Calculated properties

ZrV2Ru5B2 (P4/mbm) by DFT (r2SCAN) → ΔHf -0.3 eV/atom
CeSc3Ru3 (R3m) by DFT (r2SCAN) → ΔHf -0.5 eV/atom